Computed values

revPBE run on monoclinic InAlN2O8 (No. 5) finished: computed bandgap energy = 3.18 eV
PET-MAD-S 1.6 (machine-learned potential) run on orthorhombic Mg3PbF8 (No. 65) finished: min. optical phonon freq. at Γ (imag. as negative) = -129.4 cm^-1